DFT results

1. C9H13ClN2O5 (P-1): r²SCAN+rVV10 splitting of the top two valence bands 0.00 eV
2. FrCaH3 (#221): DFT-r2SCAN splitting of the top two valence bands 0.00 eV
3. SrIn2I4 (#12): r²SCAN+rVV10 splitting of the top two valence bands 0.70 eV
4. C17H18O4 (Cc): r²SCAN+rVV10 splitting of the top two valence bands 0.00 eV
5. Cs3Cu5O4 (#14): DFT-r2SCAN splitting of the top two valence bands 0.00 eV
6. Na2BaGeTe4 (#121): r²SCAN+rVV10 splitting of the top two valence bands 0.48 eV
7. ZnAs2O4 (#135): DFT-r2SCAN splitting of the top two valence bands 0.00 eV
8. C14H12N2S4 (#14): r²SCAN+rVV10 splitting of the top two valence bands 0.00 eV
9. Cd3Sc2Ge3O12 (#230): DFT-r2SCAN splitting of the top two valence bands 0.00 eV
10. C20H15OPS2 (#2): r²SCAN+rVV10 splitting of the top two valence bands 0.29 eV
11. Tl6I5Br (#12): r²SCAN+rVV10 splitting of the top two valence bands 0.32 eV
12. Mg2NbNi3Sb3 (Cc): DFT-r2SCAN splitting of the top two valence bands 0.00 eV